First-principles data

At the RPA, on RPBE's structures level, the (0001) surface plane of Ag7Au11In2 in R-3m, rhombohedral shows a ΔE_ads of OH at the RPA level of 1.01 eV. According to RPA, on RPBE's structures, the (0001) surface plane of RhTl in P6/mmm, hexagonal (sites: 1) has a ΔE_ads of OH at the RPA level of 0.19 eV. At the RPA, on RPBE's structures level, the (0001) surface plane of ScTiCu2As3 in R3m, rhombohedral (sites: 1) shows a ΔE_ads of OH at the RPA level of 0.62 eV. At the RPA, on RPBE's structures level, the (0001) surface plane of Ru2Pd in P-3m1, trigonal (sites: 1) shows a ΔE_ads of OH at the RPA level of 0.66 eV. According to RPA, on RPBE's structures, the (0001) surface plane of Nb3Au2TlC2 in P3m1, trigonal (sites: 1) has a ΔE_ads of OH at the RPA level of 0.38 eV.